Computed values

Q: What does SevenNet-l3i5 (machine-learned potential) give for orthorhombic Al4GeO4 (Cmc21, #36)?
A: The lowest optical phonon frequency at Γ (imaginary shown as negative) is 77.41 cm⁻¹.

Task: estimate the DFT-PBEsol result for monoclinic Sr2V3O8 (C2/m, #12).
Answer: computed bandgap energy 0.0 eV